Simulation summary

[r2SCAN+rVV10] amorphous SiO2 with 4.1 OH/nm², band of the bend of CH bonded to two C and Hf (the 6th highest in wavenumber of 6 such; 3 modes per cell) at the reacting site before the step O-H* + (O)2Hf(C5H5)(NMe2)* → (O)3Hf(C5H5)* + HNMe2 (earlier: HfCp(NMe2)3 binds at O-H and loses NMe2 as HNMe2, then the grafted group loses NMe2 as HNMe2 to another O-H), slab model with a cell area of 1.5 nm² (remark: such values missed their lab check in r2SCAN+rVV10; one small patch, and a learned potential made the glass): harmonic wavenumber of the band's lowest mode = 812 cm-1, harmonic wavenumber of the band's highest mode = 825 cm-1